Calculated properties

crystal; space group; case; method; result
Cs3CrO4F; I4/mcm; compare: mixture; LDA against the same mixture; LDA energy relative to the mixture of competing phases -10 meV/atom
NiCuBe2; Fm-3m; -; DFT (PBE); average volume per atom 9 Å3/atom